DFT results

RPBE run on Ti substituting for Al at the Σ5 (310)[001] symmetric tilt grain boundary in L1_2-Al3Sc, 1.06 nm² per solute atom (remark: not checked against measurements) finished: impurity segregation energy at the most favourable site with respect to a substitutional lattice site in bulk Al3Sc (negative = exothermic) = -1.26 eV